At the r2SCAN meta-GGA level, Re migration by the vacancy mechanism in Re [P63/mmc] (self-diffusion) (remark: not checked against measurements) shows a migration energy for three-dimensional diffusion of 1.67 eV.

At the r2SCAN meta-GGA level, B migration by the interstitial mechanism in HfO2 [Pca21] (path: the lowest for long-range travel along one line, charge +3) (remark: not checked against measurements) shows a migration energy of 0.74 eV.

At the r2SCAN meta-GGA level, sodium diffusion via vacancies in CuAl2 [I4/mcm] (substitutional on the Al site, paired with V_Al) (remark: not checked against measurements; an upper bound; activation energies built on it missed their lab check) shows an in-plane migration barrier, (110) plane of 1.51 eV, an upper bound on the barrier to 3D long-range migration, Em of 1.65 eV and an E_saddle,max (solute hops) − E_min (solute–vacancy pair) of 0.95 eV.

At the DFT (PBEsol) level, the Al adatom on Al/Ni-terminated D513 Ni2Al3(11-20) (bulk-terminated surface) (remark: the same calculation in r2SCAN missed its lab check on pure metals' adatoms; its lowest form is Al on Ni's site plus Ni adatom; this ideal face wouldn't be stable in equilibrium) shows a migration barrier along [001] of 0.47 eV, a migration energy barrier Em along [001] with respect to the path's lowest metastable configuration of 0.45 eV, a migration barrier across [001] of 1.12 eV and a migration energy perpendicular to [001] referenced to the lowest metastable state on the path of 1.09 eV.

At the DFT (PBEsol) level, diffusion of the Ni self-interstitial along the (011) twin boundary in MnP-type NiSi (remark: not checked against measurements) shows a migration barrier along [100] of 1.28 eV and a migration barrier along [01-1] of 1.19 eV.

At the r2SCAN meta-GGA level, interstitial silver diffusion in Ti2N [P42/mnm] (remark: not checked against measurements) shows a migration energy along [001] of 0.44 eV, a migration energy for three-dimensional diffusion of 2.42 eV and a solution energy at the highest saddle point, relative to bulk Ag of 5.97 eV.

According to r2SCAN meta-GGA, interstitial iron diffusion in HfZrO4 [Pc] (an ordered alloy, path: the lowest for long-range travel along one line, charge +3) (remark: a change of spin could lower the barrier; not checked against measurements) has a migration energy of 3.21 eV.

At the r2SCAN meta-GGA level, Te migration by the vacancy mechanism in diamond-cubic Ge [Fd-3m] (path: the lowest for long-range travel, on Ge's site, paired with a vacancy of Ge, charge -2) shows a migration energy of 1.34 eV.

At the DFT (PBEsol) level, the calcium adatom on the aluminum-terminated (101) face of Al4Ca in the I4/mmm structure (bulk-terminated, minimum-surface-energy termination) (remark: the same calculation in r2SCAN missed its lab check on pure metals' adatoms; a lower path may exist; this ideal face wouldn't be stable in equilibrium) shows a migration barrier along [010] of 1.33 eV.

At the HSE06 hybrid DFT level, diffusion of the O self-interstitial in bulk corundum Al2O3 (net charge -2 e) (remark: not checked against measurements; no finite-size charge correction) shows an Em of 0.51 eV.

At the DFT (PBEsol) level, tantalum-vacancy-assisted migration of tantalum-site copper in body-centered cubic Ta (path: the lowest for long-range travel) shows a migration energy of 1.05 eV.

At the RPBE level, diffusion of the Si self-interstitial along the coincidence interface of tetragonal WSi2(110) with Ti-terminated TiN(111) (4:9 lattice match, 0.2° rotation, strains of 1.2% and 0.4% in TiN) (remark: the same calculation in r2SCAN missed its lab check; an idealized interface) shows a migration barrier along [-111] of 0.90 eV, an activation energy for in-plane migration normal to [-111] of 0.90 eV, a lowest-direction migration energy relative to bulk of 0.49 eV and a migration barrier in the easiest direction minus the bulk's, plus the segregation energy of -2.39 eV.

According to r2SCAN meta-GGA, interstitial Al in Zr4Al3 [P6/mmm] (remark: this method missed its lab check on diffusion in compounds; a lower path may exist) has an Em in the basal plane of 0.27 eV, an activation enthalpy of diffusion perpendicular to c, ΔHf + ΔHm, at stoichiometry and 300 °C of 4.57 eV, a migration barrier along c of 1.13 eV and an activation enthalpy for diffusion parallel to c, ΔHf + ΔHm, at stoichiometry and 300 °C of 5.43 eV.

According to r2SCAN meta-GGA, Ru vacancy diffusion along the Σ3(111)[1-10] symmetric tilt grain boundary in CsCl-type RuAl (remark: not checked against measurements) has a migration barrier along [1-10] of 1.96 eV, a migration barrier along [11-2] of 1.96 eV, a lowest-direction migration energy relative to bulk of -0.15 eV and a migration barrier in the easiest direction minus the bulk's, plus the segregation energy of -0.81 eV.

According to optB86b-vdW on r2SCAN geometries, interstitial tungsten diffusion in Mo2N [I41/amd] (remark: not checked against measurements; the host's order may not be its lowest; the perfect host can distort, which makes this less sure; a lower, rearranged form of the interstitial may be missing; a lower path may be missing) has a migration energy along [010] of 0.74 eV, an upper bound on the barrier to 3D long-range migration, Em of 0.83 eV, a solution energy at the highest saddle point, relative to bulk W of 7.46 eV and an interstitial migration energy Em along a path that never takes a substitutional site of 0.54 eV.

At the RPBE on r2SCAN geometries level, Li migration by the interstitial mechanism in MoSi2 [I4/mmm] (remark: not checked against measurements) shows an in-plane migration barrier, (001) plane of 1.85 eV and a migration energy for three-dimensional diffusion of 2.84 eV.